Simulation summary

Compound & Space group & Case & Method & Ionisation energy [eV] \\
\hline
(001) diamond cubic silicon surface & Fd$\bar{3}$m, #227 & d$_{slab}$ = 13.6 Å, hydrogen termination & r2SCAN meta-GGA & 5.1 \\